DFT results

We ran r2SCAN+rVV10 on HF adsorbed on hydroxylated monoclinic HfO2(-111), with 2.3 terminal OH and 2.3 bridging OH per nm² (coverage 0.76 per nm², intact) (remark: at best metastable, as a reacted form is lower in r2SCAN+rVV10) and found that its length of the shortest adsorbate-to-surface H-Hf bond is 2.34 Å, its length of the shortest adsorbate-to-surface F-Hf bond is 2.30 Å, its smallest H-acceptor separation among adsorbate-donated F-H···O hydrogen bonds is 1.55 Å and its largest change in d(F–H) from the free to the adsorbed molecule is 0.072 Å.